Simulation summary

Formula, Symmetry, Functional, Remark, CBM effective mass [m0]
Ag2SI4, I4/m, GGA-PBEsol, -, 0.46
Cs2SiCl5Br, I4mm, PBEsol+D3, -, 0.59
MgHgZn₂Se₄, "R3m, #160", r²SCAN-L, -, 0.09
FrCsKLaI6, F-43m, GGA-PBEsol, -, 2.23
Cu₂MgGeSe₄, "I4̄2m, #121", OFR2, doubtful: the gap is so narrow that the bands may be inverted, 0.06
CsCaAt₃, "P6₃/mmc, #194", r²SCAN+D3(BJ)-ATM, -, 0.39
scheelite LuNbO₄, -, r²SCAN, doubtful, 2.30
Ga₂Al₃Sb₃As₂, "Imm2, #44", r²SCAN, -, 0.11
Hg₃Zn₃Se₄Te₂, "Cm, #8", r²SCAN, -, 0.04
MgZnSn₂As₄, "I4̄, #82", TASK, -, 0.09
IrTeCl, "P3m1, #156", r²SCAN+D3(BJ), -, 0.89
Sb₃AsO₂S₄, "Cm, #8", HSE06+D3(BJ), doubtful: it relaxed to a cell whose proportions differ from the given one's by over 8%, 0.26
Tl2MnSnS4, I-42m, r²SCAN, -, 0.37
In₃P₂Sb, "I4̄m2, #119", r²SCAN, -, 0.03
Cd₄HgTe₅, "R3m, #160", MS-B86bl, -, 0.03
Sr2HfSnO6, C2/m, GGA-PBEsol, -, 0.38
ScTaO₄, "I4̄m2, #119", SCAN, -, 0.52
MgCdSeS, "Pc, #7", optPBE-vdW, -, 0.17
Cu₂GaBSe₄, "I4̄, #82", r²SCAN, -, 0.13
YLuTi₂N₂O₄, "C2, #5", TM, -, 0.78
Al₂SSe₂, "Imm2, #44", r²SCAN+D4, -, 0.37
Al₆PAs₅, "P4̄m2, #115", GGA-PBEsol, -, 0.31
Zn₅Se₄Te, "Imm2, #44", r²SCAN, -, 0.12
half-Heusler TiIrAs, -, LDA, -, 0.19
Na2HgTe2, I4/mmm, LDA, -, 0.23
KRb₃Tl₂I₆, "C2, #5", SOGGA, doubtful, 0.41
LiYTe₂, "R3m, #160", r²SCAN+D3(BJ), -, 2.56
YAlWO₆, "P312, #149", GGA-PBEsol, -, 1.11
Sc2GeSe4, Fd-3m, r²SCAN, -, 0.63
NaNCO, R3m, r²SCAN, -, 0.63
Ag₂GaAlO₄, "I4̄, #82", HSE, -, 0.33
Cs₃AuSeS, "R3c, #161", r²SCAN+D3(BJ), -, 0.47